GGA-PBEsol gives the (11-20) surface of MgCd2Zn2Se5 in R3m (8.3 Å film) an EA of 4.08 eV.
HSE predicts that the (110) surface of NiBiO₄ in I4₁md (film thickness 4.7 Å) has an EA of 6.28 eV.
GGA-PBEsol predicts that the (001) surface of beta-OsP₄ (film thickness 11.7 Å) has an EA of 4.88 eV.
GGA-PBEsol gives the (100) surface of Ag₂TeI₄ in I4/m (film thickness 12.0 Å) an EA of 5.05 eV.
mBEEF predicts that the (112̄0) surface of ordered In₀.₅Al₀.₅P₀.₇₅As₀.₂₅ in P3m1 (film thickness 10.1 Å) has an EA of 3.83 eV.
r²SCAN gives the (001) surface of NiV2O6 in C2/c (8.0 Å film) an EA of 6.20 eV.
HSE gives a 2D form of Li₂HfCl₆ an EA of 3.41 eV.
r²SCAN gives the (010) surface of Cs₂GeSeTe in P2₁/m (film thickness 8.8 Å) an EA of 2.09 eV.
DFT-LDA gives the (101̄0) surface of SnBr₂ in P6₃/m (film thickness 14.3 Å) an EA of 4.14 eV.
r²SCAN+D3(BJ)-ATM gives the (001) surface of Lu₂TiO₅ in Cmcm (film thickness 5.1 Å) an EA of 1.42 eV.
TASK predicts that a thin (001)-oriented layer of Ba₄PbAt₄ (≈11-Å-thick layer with the outermost At substituted by Cl, indices in the ordered crystal's lattice basis) has an EA of 0.32 eV.
TASK predicts that a sheet of Ca2HgBr6 in C2/m (1 layer) has an EA of 4.43 eV.
r²SCAN+rVV10 predicts that a sheet of In8Te2Se3S3 (remark: doubtful) has an EA of 4.10 eV.
HSE predicts that the (010) surface of Sr₂FeNbO₆ in P2₁/c (film thickness 11.1 Å) (remark: not the ground state) has an EA of 3.49 eV.
r²SCAN+D3(BJ) predicts that a 2D form of ZrS₂I₂ in C2/m (4 monolayers) has an EA of 4.63 eV.
HISS predicts that a 2D form of MgMn₂Cl₆ in C2/m (1L nanosheet) (remark: not the ground state) has an EA of 2.69 eV.
PBEsol+D3(BJ) predicts that the (010) surface of lithium azide (LiN₃) (film thickness 8.2 Å) has an EA of 1.85 eV.
SG4 gives the (010) surface of Cs₂SrSn₂Se₄ in C2/m (film thickness 4.2 Å) (remark: doubtful: the cells may differ in a second way, such as a distortion that only some of them made, so their differences needn't come from the stated change) an EA of 2.86 eV.
GGA-PBEsol gives the (112̄0) surface of InAl₂PSb₂ in P3m1 (film thickness 6.4 Å) an EA of 4.84 eV.
r²SCAN+D3(BJ)-ATM gives the (010) surface of Cs2Sb in Pnma (9.5 Å film) (remark: doubtful: the result may have an error that comes from the set-up or the analysis) an EA of 1.61 eV.
HISS gives the (010) surface of anticotunnite Li₂S (film thickness 3.8 Å) an EA of 1.41 eV.
MVS predicts that the (101̄0) surface of InGa₃Al₂N₆ in P31m (film thickness 9.6 Å) has an EA of 3.64 eV.
DFT-LDA predicts that a neutral Cr vacancy in a sheet of LiCrBr4 (36-atom cell) has an EA of 6.46 eV.
MS-PBEl gives the (112̄0) surface of Si₅C₃ in P3m1 (film thickness 6.3 Å) an EA of 4.58 eV.
r²SCAN gives the (100) surface of MgH2OCl2 in Pnma (13.2 Å film) an EA of 1.94 eV.
r²SCAN predicts that the (100) surface of ordered In₀.₈Al₀.₂As in I4̄ (film thickness 19.0 Å) has an EA of 3.70 eV.
HSE predicts that the (100) surface of orthorhombic CaGeO₃ perovskite (film thickness 5.3 Å) has an EA of 2.19 eV.
GGA-PBEsol gives the (010) surface of RbSbF₃Br in P1̄ (film thickness 13.6 Å) an EA of 2.18 eV.
GGA-PBEsol predicts that the (100) surface of AgBiSTe in P4/nmm (film thickness 9.4 Å) has an EA of 4.58 eV.
r²SCAN+D3(BJ)-ATM predicts that a 2D form of ordered HfS₀.₂₅Se₁.₅Te₀.₂₅ in Cm (1L nanosheet) has an EA of 4.87 eV.
GGA-PBEsol predicts that the (110) surface of Rb2TeSe2 in Cmc21 (6.3 Å film) has an EA of 2.55 eV.
GGA-PBEsol predicts that the (100) surface of Y2Sc2AlN5 in C2/m (18.8 Å film) has an EA of 2.85 eV.